Calculated properties

We ran r2SCAN meta-GGA on HfAu(1 1 0) surface (space group P4/nmm) and found that its electron work function is 4.46 eV.
We ran HSE06 hybrid DFT on CaBiNiTaO6 (space group Pc) and found that its largest local moment is 1.73 μB, its μ0M is 0.00 T and its energy of the lowest non-ferromagnetic order relative to the ferromagnetic state is -4 meV per magnetic atom.
When GdSb17As6TeS35 (space group P1) is calculated with r²SCAN+rVV10, the mean atomic volume is 24.4 Å³ per atom.
We ran r2SCAN meta-GGA on trihafnium tetranitride(0 0 1) surface (space group C2/m) and found that its E_surf is 1.47 J m-2.
When Hf8C5(01-15) surface (space group R-3m) is calculated with r2SCAN meta-GGA, the E_surf is 2.50 J m-2.
We ran r2SCAN meta-GGA on Sr7H12Br2 (space group P-6) and found that its volumetric mass density is 3.73 g/cc, its decomposition energy ΔEd (compound minus competing phases) is -7 meV/atom and its E_coh is 3.00 eV/atom.
When Hg3TeS2 (space group Cc) is calculated with HSEsol (remark: without spin-orbit coupling), the computed band gap Eg is 0.06 eV.
When anti-CdI2-type ditantalum carbide (rich: C) is calculated with r2SCAN meta-GGA, the surface energy γ of the lowest-energy face in its most stable termination at the carbon-rich limit is 3.13 J m-2 and the Φ (lowest-energy face, lowest-energy termination, C-rich limit) is 4.95 eV.